First-principles data

crystal & theory & TS C···O distance (bond cleavage) [Å] & magnitude of the TS imaginary frequency with the slab atoms held fixed [cm⁻¹] & net Bader charge of the adsorbate at the transition state [e] & ΔZPE‡ (forward) [eV] \\
\hline
dissociation of adsorbed CH2CH(CH2)O into adsorbed CH2CHCH2 and O on Ir(100) & rev-vdW-DF2 & 2.12 & 323 & -0.67 & -0.08 \\